DFT results

PBEsol predicts that a freestanding sheet of TaMo3S8 (tantalum molybdenum sulfide) has a work function φ of 5.9 eV. MS2 predicts that potassium aluminium molybdate (KAlMo2O8) [P-3m1, #164] (remark: doubtful: it includes the strain energy of another functional's geometry) has an enthalpy of formation of -2.4 eV/atom. MACE-MPA-0+D3(BJ) (machine-learned potential) predicts that InGa2Al3As6 [Cm] has an atomic volume of 24 Å³/atom. AM05 predicts that disodium metasilicate (Na2SiO3) [Cmc21, #36] has an enthalpy of formation of -2.3 eV/atom. As measured, Na2SiO3 (Cmc21) has a formation enthalpy of -383.91 kcal/mol (298 K). PBE predicts that the (11-20) Sc2CS surface [P3m1, #156] (5.7 Å thin film) has a surface energy γ of 0.9 J/m2. HSE03 gives the (11-20) surface of In2PAs [P3m1] (4.3 Å film) an ionisation energy of 5.8 eV. WC predicts that the (110) surface of zinc-blende FeN [F-43m] (9.0 Å film) has a theoretical band gap of 0.0 eV. PBE gives the (110) WGeSi surface [I4mm, #107] (11.5 Å thin film) a nearest-neighbor distance averaged over all atoms of 2.568 angstrom, a geometric slab thickness excluding atomic radii of 9.707 angstrom and a minimum distance between any two atoms of 2.497 angstrom. PBEsol predicts that the (010) WHfN2O2 surface [Pc, #7] (15.1 Å thin film) has a nearest-neighbor distance averaged over all atoms of 1.921 angstrom, a geometric slab thickness excluding atomic radii of 14.86 angstrom and a minimum distance between any two atoms of 1.766 angstrom. PBEsol predicts that the (0001) surface of Cu2HfP2 [P-3m1] (18.2 Å film) has a nearest-neighbor distance averaged over all atoms of 2.324 angstrom, a geometric slab thickness excluding atomic radii of 15.80 angstrom and a minimum distance between any two atoms of 2.183 angstrom. r2SCAN predicts that neutral interstitial H in half-Heusler lanthanum platinum bismuthide (24 atoms per supercell, pure elements as reference) (remark: doubtful) has a defect formation enthalpy ΔH_f of 0.8 eV. SCAN gives O incorporated on the N sublattice (next to 4 Ge) in ordered Sn0.5Ge2.5N4 [R-3m, #166] (1 out of 16) (remark: doubtful: it includes the strain energy of another functional's geometry) a substitution energy E_sub of -1.5 eV. SevenNet-l3i5 (machine-learned potential) predicts that ZrNiSi2 (zirconium nickel silicide) [Pmn21, #31] has a shear modulus (VRH average) of 38.75 GPa, a Young's modulus (Voigt–Reuss–Hill average) of 105.9 GPa, a Hill-averaged Poisson ratio of 0.367, a speed of sound (longitudinal, polycrystalline) of 5.615 km s⁻¹, a transverse sound velocity v_t of the polycrystalline aggregate of 2.574 km s⁻¹ and a Debye characteristic temperature from elastic data of 353.1 K. r2SCAN+SOC predicts that neutral Ti on the Nb site in Ti-Nb compound Ti5Nb [P6/mmm, #191] (supercell of 36 atoms) has an average DOS within approximately ±0.4 eV of the Fermi level of 1.145 states/eV per atom. r2SCAN predicts that the (11-20) face of HfMoN2 (hafnium molybdenum nitride) [P-6m2, #187] (5.9 Å thin film) has an average DOS within approximately ±0.2 eV of the Fermi level of 0.805 states/eV per atom. rev-vdW-DF2 gives a freestanding sheet of ordered W0.5Mo0.5O3 [Amm2, #38] (2-layer) a cleavage energy E_cl of 0.3 J/m2. PBE predicts that the (100) ordered Ge0.5Si0.5O2 surface [Cmmm, #65] (12.3 Å thin film) has a nearest-neighbor distance averaged over all atoms of 1.791 angstrom, a geometric slab thickness excluding atomic radii of 11.90 angstrom and a minimum distance between any two atoms of 1.708 angstrom. PBE gives a neutral O vacancy (site 8 of 10) in ordered Ta1.5Nb0.5O5 [Pm, #6] (28 atoms per supercell, pure elements as reference) a defect formation enthalpy ΔH_f of 5.7 eV. HSE06 gives the (001) rock-salt rubidium bromide surface (10.2 Å thin film) an EA of 1.3 eV. vdW-DF2 predicts that tetrapalladium sulfide (Pd4S) [P-421c, #114] has an average DOS within approximately ±0.4 eV of the Fermi level of 0.562 states/eV per atom. PBE0@PBE predicts that the (11-20) ordered In0.5Al0.5N surface [P3m1, #156] (8.2 Å thin film) has an EA of 3.6 eV. PBE predicts that ordered InAl0.25Ga0.75O3 [R3, #146] has a transverse sound velocity v_t of the polycrystalline aggregate of 3.333 km s⁻¹ and a Debye characteristic temperature from elastic data of 494.9 K. PBE gives Ti2GaAl [Pmmm] (remark: without LO-TO splitting) an ω_max(Γ) of 309 cm-1. LDA gives the (010) Ta3CN2 surface [Amm2, #38] (13.7 Å thin film) (remark: doubtful: it includes the strain energy of another functional's geometry) a surface energy γ of 3.8 J/m2.